Calculated properties

Crystal; Space group; Theory; Remark; Energy of formation [eV per atom]
B2NP; R3m; DFT-PBE; doubtful: it includes the strain energy of another functional's geometry; -0.3
Eu2 Pt2 Sn1; P4/mbm; PBE+U; -; -0.8
C8 Ge1 Si7; P3m1; DFT-r2SCAN; -; -0.3
Ge1 Pt8 Si7; Pm; DFT-PBEsol; -; -0.7